DFT results

CH2CH(CH2)O* → CH2CHCH2* + O* on Mo(321) / harmonic transition-state theory on RPBE//rev-vdW-DF2 / log10 k_fwd (s⁻¹) at 200 °C 11.7 / log10 k_fwd (s⁻¹) at 300 °C 11.9 / log10 k_fwd (s⁻¹) at 400 °C 12.2 / log10 of the reverse rate constant in s⁻¹ at 300 °C, per site at unit coverages -4.4
the reaction CH3NHCH2CH* → CH3NHCH2C* + H* on Ni(111) / harmonic transition-state theory on optB88-vdW//rev-vdW-DF2 (remark: the same calculation in rev-vdW-DF2 missed its lab check on barriers) / log10 k_fwd (s⁻¹) at 200 °C 9.5 / log10 k_fwd (s⁻¹) at 300 °C 10.2 / log10 k_fwd (s⁻¹) at 400 °C 10.6 / log10 of the reverse rate constant in s⁻¹ at 300 °C, per site at unit coverages 7.8
reaction Al(dmap)(CH3)* → Al(dmap)* + CH3* on Al-terminated θ-CuAl2(001), dmap: 1-dimethylamino-2-propoxide / harmonic transition-state theory on r2SCAN+rVV10//rev-vdW-DF2 (remark: the same calculation in rev-vdW-DF2 missed its lab check on barriers) / log10 k_fwd (s⁻¹) at 200 °C 7.2 / log10 k_fwd (s⁻¹) at 300 °C 8.0 / log10 k_fwd (s⁻¹) at 400 °C 8.6 / log10 of the reverse rate constant in s⁻¹ at 300 °C, per site at unit coverages 10.0
CCHCH2CCCH2CH2CHO* + O* → CCHCH2CCCH2CH2CO* + OH* on Ir(211) / harmonic transition-state theory on r2SCAN+rVV10//rev-vdW-DF2 (remark: the same calculation in rev-vdW-DF2 missed its lab check on barriers) / log10 k_fwd (s⁻¹ per site, unit coverages) at 200 °C -5.3 / log10 k_fwd (s⁻¹ per site, unit coverages) at 300 °C -2.0 / log10 k_fwd (s⁻¹ per site, unit coverages) at 400 °C 0.3 / log10 of the reverse rate constant in s⁻¹ at 300 °C, per site at unit coverages -5.6
the reaction Ru(acac)* + O* → Ru(CH3C(O)CHC(CH2)O)* + OH* on Ru(10-15), acac: acetylacetonate / harmonic transition-state theory on optB88-vdW//rev-vdW-DF2 (remark: the same calculation in rev-vdW-DF2 missed its lab check on barriers) / log10 k_fwd (s⁻¹ per site, unit coverages) at 200 °C -2.3 / log10 k_fwd (s⁻¹ per site, unit coverages) at 300 °C 0.2 / log10 k_fwd (s⁻¹ per site, unit coverages) at 400 °C 2.0 / log10 of the reverse rate constant in s⁻¹ at 300 °C, per site at unit coverages -1.7
CoH(PF3)4* → CoH(PF3)3* + PF3* on Si-terminated CoSi2(111) / harmonic transition-state theory on r2SCAN+rVV10//rev-vdW-DF2 (remark: the same calculation in rev-vdW-DF2 missed its lab check on barriers) / log10 k_fwd (s⁻¹) at 200 °C -5.8 / log10 k_fwd (s⁻¹) at 300 °C -2.3 / log10 k_fwd (s⁻¹) at 400 °C 0.1 / log10 of the reverse rate constant in s⁻¹ at 300 °C, per site at unit coverages -16.8 / log10 γ at 300 °C, γ = reaction probability per gas-surface collision -15.0
splitting of surface-bound WCl into adsorbed tungsten and chlorine atoms on W(110) / harmonic transition-state theory on r2SCAN+rVV10//rev-vdW-DF2 (remark: the same calculation in rev-vdW-DF2 missed its lab check on barriers) / log10 k_fwd (s⁻¹) at 200 °C 6.6 / log10 k_fwd (s⁻¹) at 300 °C 7.6 / log10 k_fwd (s⁻¹) at 400 °C 8.3 / log10 of the reverse rate constant in s⁻¹ at 300 °C, per site at unit coverages 7.9
the reaction CH2CH* → CH2C* + H* on Si-terminated tetragonal WSi2(112) / harmonic transition-state theory on optB88-vdW//rev-vdW-DF2 (remark: the same calculation in rev-vdW-DF2 missed its lab check on barriers; the barrier may be too low, as DFT didn't follow the whole path) / log10 k_fwd (s⁻¹) at 200 °C 3.5 / log10 k_fwd (s⁻¹) at 300 °C 5.2 / log10 k_fwd (s⁻¹) at 400 °C 6.4
H transfer from adsorbed SiH4 to the surface, leaving adsorbed SiH3, on Si-terminated C54-TiSi2(111) already bearing 4.4 CH3CH(CH3)O per square nanometer, 1.36 nm² of surface per periodic cell / harmonic transition-state theory on r2SCAN+rVV10//rev-vdW-DF2 (remark: the same calculation in rev-vdW-DF2 missed its lab check on clean surfaces' barriers; the surface itself rearranges; the layer rearranges into a lower form than its reference; an adsorbed state may be short-lived; it may split as it lands; the layer has a lower arrangement that the search missed; counts from the reactant's rearranged layer; the top may be too high, as its layer is in a higher form than the reactant's; the search may have missed a lower arrangement of the layer) / log10 k_fwd (s⁻¹) at 200 °C 3.3 / log10 k_fwd (s⁻¹) at 300 °C 4.4 / log10 k_fwd (s⁻¹) at 400 °C 5.2
the reaction Al(C2H5)3* + RhCl(CO)2* → Al(C2H5)3Cl* + Rh(CO)2* on Al/Rh-terminated RhAl(110) / harmonic transition-state theory on r2SCAN+rVV10//rev-vdW-DF2 (remark: the same calculation in rev-vdW-DF2 missed its lab check on barriers; a lower path, on which other bonds change too, may exist) / log10 k_fwd (s⁻¹ per site, unit coverages) at 200 °C 9.1 / log10 k_fwd (s⁻¹ per site, unit coverages) at 300 °C 9.8 / log10 k_fwd (s⁻¹ per site, unit coverages) at 400 °C 10.3 / log10 of the reverse rate constant in s⁻¹ at 300 °C, per site at unit coverages 8.4
reaction Rh(Me-amd)(CO)2* + O* → Rh(CH3NC(CH3)NCH2)(CO)2* + OH* on Rh(111), Me-amd: N,N'-dimethylacetamidinate / harmonic transition-state theory on RPBE//rev-vdW-DF2 / log10 k_fwd (s⁻¹ per site, unit coverages) at 200 °C -0.4 / log10 k_fwd (s⁻¹ per site, unit coverages) at 300 °C 1.9 / log10 k_fwd (s⁻¹ per site, unit coverages) at 400 °C 3.5
CH3CH* + O* → CH2CH* + OH* on Co(0001) / harmonic transition-state theory on rev-vdW-DF2 (remark: this method missed its lab check on barriers) / log10 k_fwd (s⁻¹ per site, unit coverages) at 200 °C 1.3 / log10 k_fwd (s⁻¹ per site, unit coverages) at 300 °C 3.3 / log10 k_fwd (s⁻¹ per site, unit coverages) at 400 °C 4.7 / log10 of the reverse rate constant in s⁻¹ at 300 °C, per site at unit coverages 4.9